First-principles data

Within r2SCAN+rVV10 shifted to the HSE06 gap, Cd1 Fr1 P1 [P4/nmm, no. 129] is found to have a refractive index at 589 nm (across c) of 3.35 and a refractive index at 589 nm (along c) of 3.25.
Cs2 Mn1 Pu2 Se6 [C2/m, no. 12] was studied in r2SCAN+rVV10, where its volume equals 33.1 Å³/atom.
Within r2SCAN+rVV10 shifted to the HSE06 gap, Bi2 Cs2 Pa1 Te6 [C2/m, no. 12] is found to have a refractive index at long wavelengths of 2.64, an electronic permittivity of 6.97, a refractive index at 589 nm of 2.88, a birefringence at long wavelengths of 0.290, a birefringence at 589 nm of 0.417 and an onset of direct absorption at 1 per μm of 3.48 eV.
Cr2 Li3 Pu1 S6 [C2/m, no. 12] was studied in DFT-HSE06, where its calculated band gap equals 1.60 eV.